Calculated properties

We ran r²SCAN+rVV10 on the v_S (q = 0) defect in W2SeS3 [Pm, no. 6] (Wyckoff position 1b (0.33, 0.5, 0.24), in the S-rich limit) and found that its E_form is 3.23 eV.

When the v_O (q = 0) defect in eta-Cu2Ti4O (O-rich regime) is calculated with DFT-r2SCAN, the E_form is 6.35 eV.

When the Va_O (q = 0) defect in fresnoite-type VBa2Si2O8 (under O-rich growth conditions, 2a site at x = 0, y = 0, z = 0.77) is calculated with r²SCAN+U, the E_form is 4.36 eV.

We ran DFT-r2SCAN on the v_Ru (q = 0) defect in cubic Laves phase Ru2La (Ru-rich regime) and found that its E_form is 0.77 eV.

We ran DFT-r2SCAN on the v_O (q = 0) defect in AlCa3O [Pm-3m, no. 221] (O-rich regime) and found that its E_form is 6.64 eV.

We ran r²SCAN+rVV10 on the v_Cl (q = 0) defect in Sn2RbCl5 [I4/mcm, no. 140] (Cl-rich growth conditions, 16l position at fractional coordinates 0.17, 0.67, 0.37) and found that its E_form is 3.33 eV.

We ran DFT-r2SCAN on a neutral Ga vacancy in Sr2ScGaO5 [Ima2] (Ga-rich) and found that its E_form is 7.64 eV.

We ran DFT-r2SCAN on the v_Sr (q = 0) defect in Sr3B2O6 [R-3c, no. 167] (Sr-rich regime) and found that its E_form is 9.55 eV.